DFT results

formula & system & functional & remark & ΔBE(Cu 2p3/2) vs. the substrate peak [eV] \\
\hline
bare Cu$_2$O (111) substrate & surface Cu atom (bonded to 2 H and O, and to Si of the adsorbate; 0.3 Å below the adsorbate-free surface's top heavy atom) beside reacted SiH2(NEt2)2 (split into C8H21N2Si (on Cu and O) and H (on Cu)), at a coverage of 0.81/nm² & PBEsol ΔSCF on r2SCAN+rVV10 geometries & its lab check passed, but had no case like this; another termination may be more stable; the surface is metastable, as it has a lower form; includes a rearrangement of the slab; other products may be lower; less sure for a transition metal in a compound & 0.72 \\